Calculated properties

bare Mo(110), surface Mo atom (bonded to 2 H and 10 Mo, and to As of the adsorbate; 0.1 Å above the adsorbate-free surface's top heavy atom) beside reacted AsH3 (split into As (on Mo) and 3 × H (on Mo)), coverage 0.89 per nm²
functional: RPBE ΔSCF on r²SCAN+rVV10 geometries
remark: its lab check passed, but had no case like this; other products may be lower
Mo 3d5/2 core-electron binding energy (CEBE) from EF on a scale anchored to one measured line: 227.91 eV
Mo 3d5/2 core-level shift with respect to the substrate line: 0.01 eV